DFT results

IrPtPd2Si4 (Pm, #6); PBE; mean Ir-site bond distance (CN = 6): 2.471 angstrom
Ir2NbMoO8 (Pm, #6); PBE; mean Ir-site bond distance (CN = 6): 2.024 angstrom